{"compound": "AuCZr2", "space_group": "No. 63", "system": "(100) surface plane, t_film = 8.1 Å", "method": "r2SCAN meta-GGA", "E_surf [J m⁻²]": 2.20}
{"compound": "BrCs2I3Sn", "space_group": "No. 71", "system": "(100) surface plane, t_film = 8.6 Å", "method": "HSE06 hybrid DFT", "remark": "doubtful: the k-mesh, or the interpolation on it, may be too coarse", "E_surf [J m⁻²]": 0.09}
{"compound": "Ir8Nb", "space_group": "No. 139", "system": "(100) surface plane, t_film = 8.2 Å", "method": "r2SCAN meta-GGA", "E_surf [J m⁻²]": 3.18}
{"compound": "CeOs2Si2", "space_group": "No. 139", "system": "(100) surface plane, t_film = 4.2 Å", "method": "DFT (PBEsol)", "E_surf [J m⁻²]": 2.34}
{"compound": "Sc4PdGa3", "space_group": "P4/mmm", "system": "(110) surface, 9.4 Å film", "method": "PET-OMat-S (machine-learned potential)", "E_surf [J m⁻²]": 1.13}
{"compound": "Ti2TaZn", "space_group": "P4/mmm", "system": "(110) surface, 6.8 Å film", "method": "MACE-MPA-0 (machine-learned potential)", "remark": "doubtful: the cells may differ in a second way, such as a distortion that only some of them made, so their differences needn't come from the stated change", "E_surf [J m⁻²]": 1.76}
{"compound": "Mo4Nb", "space_group": "No. 87", "system": "(100) surface plane, t_film = 10.6 Å", "method": "MACE-MPA-0 (machine-learned potential)", "E_surf [J m⁻²]": 2.96}
{"compound": "V3Ag2", "space_group": "I4/mmm", "system": "(110) surface, 4.2 Å film", "method": "HSE06 hybrid DFT", "remark": "doubtful: it includes the strain energy of another functional's geometry", "E_surf [J m⁻²]": 1.63}
{"compound": "NiAuSn6", "space_group": "C2/m", "system": "(100) surface, 9.4 Å film", "method": "DFT (PBEsol)", "E_surf [J m⁻²]": 0.63}
{"compound": "Co2Sb3", "space_group": "R-3c", "system": "(10-11) surface, 5.2 Å film", "method": "HSE06 hybrid DFT", "remark": "doubtful: it includes the strain energy of another functional's geometry", "E_surf [J m⁻²]": 1.16}
{"compound": "Ag2InMg8", "space_group": "No. 44", "system": "(010) surface plane, t_film = 21.3 Å", "method": "DFT-LDA", "remark": "doubtful: it includes the strain energy of another functional's geometry", "E_surf [J m⁻²]": 0.93}
{"compound": "MgCd4O5", "space_group": "I4/m", "system": "(001) surface, 6.9 Å film", "method": "r2SCAN+D3(BJ)", "remark": "doubtful: it includes the strain energy of another functional's geometry", "E_surf [J m⁻²]": 1.01}